Calculated properties

HSE06-D3(BJ)//r2SCAN+rVV10 gives the reaction H2(g) + Cl* → H* + HCl(g) (exchange with a surface group; the two bonds swap partners) at a surface C atom at a step's edge on otherwise H-passivated 4H-SiC(0001) surface with bilayer-high steps (adjacent C-H group, surface supercell of 2.62 nm²) (remark: not checked against measurements) an E_ads of the unreacted molecule (negative = bound) of -0.08 eV.
r2SCAN + T-matrix and Boltzmann transport gives Sb substituting for Ga in indium gallium zinc oxide (R3m, no. 160) (ordered supercell, charge state 0, 1E+20 defects/cc, isotropic average) (remark: this method missed its lab check; the real, disordered material conducts heat much less well; probably a little high, from the phonon mesh; rough, as an atom is too loosely held to be harmonic) a κ_L reduction at room temperature of 42 % and a 1/κ_defective − 1/κ_pristine at room temperature of 30 m K/kW.
rev-vdW-DF2 predicts that the reaction Al(acac)* → Al* + acac* on Ir(111) (acac: acetylacetonate) (remark: DFT didn't follow the whole path) has a TS Al···O distance (bond cleavage) of 2.67 Å, an abs(ν_imag) at the TS, rigid slab of 114 cm⁻¹, a q_Bader(ads) at the TS of 0.58 e and a ΔE_ZPE‡ for the forward reaction of -0.07 eV.
scalar-relativistic ωB97M-V predicts that an isolated pair of neutral Ni atoms (lowest electronic state found, relative to the separate atoms) (remark: not checked against measurements) has an interatomic potential energy U(r) at r = 2 Å of -1.299 eV.
RPBE//rev-vdW-DF2 predicts that the reaction Al(CH3CH(CH2)CH3)* → Al* + CH3CH(CH2)CH3* on Al/Rh-terminated RhAl(110) has an activation energy from the adsorbed reactant of 1.87 eV.
PBEsol ΔSCF on r2SCAN+rVV10 geometries gives a surface Hf atom (bonded to 6 O, and to N of the adsorbate; 1.8 Å below the adsorbate-free surface's top heavy atom; one of 2 alike) beside the adsorbed product of the step O-Hf(NMe2)3* + O3 → O-Hf(NMe2)2(NMeCH2-OOOH)* (earlier: Hf(NMe2)4 binds at O-H and loses NMe2 as HNMe2) on hydroxylated (-111) surface of monoclinic HfO₂ with 2.3 terminal and 2.3 bridging OH groups per nm² (surface coverage 0.76 nm⁻²) (remark: its lab check passed, but had no case like this; its calibration, in a metal, may not carry over; the product may have lower forms; less sure for a transition metal in a compound) a BE(Hf 4f7/2) relative to E_vac of the surface prior to adsorption (single-line experimental calibration) of 20.99 eV.
rev-vdW-DF2//r2SCAN+rVV10 predicts that the reaction Hf* + 4 F* + 3 CH4(g) → Hf vacancy + HfF(CH3)3(g) + 3 HF(g) at a top Hf atom (originally bonded to 6 F) on (100) surface of HfF₄ (1.52 nm² surface cell) (remark: r2SCAN+rVV10 missed its lab check on which materials etch) has an overall reaction energy, normalised to the number of atoms removed of 9.74 eV.
rev-vdW-DF2 gives Re-for-Zr substitution in a freestanding 1T-phase ZrS₂ monolayer (remark: not checked against measurements) a formation energy when neutral (from hcp Re and hcp Zr) of 4.83 eV.
collision-limit rate theory on r2SCAN-D4//ωB97X-D3(BJ) predicts that the gas-phase formation of Cu(NH₂NH) and HCl from CuCl and N₂H₄ by protonolysis (remark: the same calculation in ωB97M-V missed its lab check on rates; no saddle was found, and the real rate may be far lower; the pair may be trapped as a complex) has a log10 of an upper limit on the rate constant (cm³ molecule⁻¹ s⁻¹) at 100 °C in the high-pressure limit of -25.4, a log10 of an upper limit on the rate constant (cm³ molecule⁻¹ s⁻¹) at 200 °C in the high-pressure limit of -21.9, a log10 of an upper limit on the rate constant (cm³ molecule⁻¹ s⁻¹) at 300 °C in the high-pressure limit of -19.6 and a log10 of an upper limit on the rate constant (cm³ molecule⁻¹ s⁻¹) at 400 °C in the high-pressure limit of -17.9.
GGA-PBEsol gives the asymmetric 35.4° grain boundary (1 -4 1)/(-11 -4 5) (Σ27) in fcc Cu (remark: not checked against measurements) a GB energy of 1.08 J/m².
r2SCAN+rVV10 predicts that a top Sn atom (originally bonded to 5 O) carrying 2 acac (the surface has 2 H on its O atoms) on bare rutile SnO2(110) (1.29 nm² cell) (remark: a state may be metastable; sensitive to the slab's thickness) has a q_Bader(Sn) of 2.62 e, a total ligand charge from Bader analysis of -1.29 e, a displacement of the Sn atom away from the surface of 1.03 Å, a minimum Sn-surface bond length of 2.08 Å and a number of bonds still linking the Sn atom to the surface of 4.
transition-state theory on r2SCAN+rVV10 with PBEsol's prefactor gives an isolated rhodium adatom on a two-layer pseudomorphic rhodium film on the (0001) surface of ruthenium (remark: not checked against measurements; the program warned about an electronic state; functionals disagree on its spin; the slab's magnetism may be an artefact; the added element's arrangement is assumed) a jump rate per path along the easiest diffusion direction at 25 °C of 2.3e+09 s⁻¹, a jump rate per path along the easiest diffusion direction at 100 °C of 9.6e+09 s⁻¹, a jump rate per path along the easiest diffusion direction at 250 °C of 4.9e+10 s⁻¹ and a jump rate per path along the easiest diffusion direction at 400 °C of 1.2e+11 s⁻¹.